r2SCAN+rVV10 run on RbPdPuS3 (space group P21/m) finished: Pd magnetic moment = -0.15 Bohr magnetons, Pu magnetic moment = 4.19 Bohr magnetons
r²SCAN run on Sc2ZrRh3 (space group Cmmm) finished: ρλ along the worst axis = 11.7 ×10⁻¹⁶ Ω m²
r²SCAN run on Ba6Rh2Au (space group C2/m, monoclinic) finished: ΔHf = -0.30 eV atom⁻¹
r²SCAN run on AgMg3Se4 (space group Pm-3m) finished: calculated band gap = 0.00 eV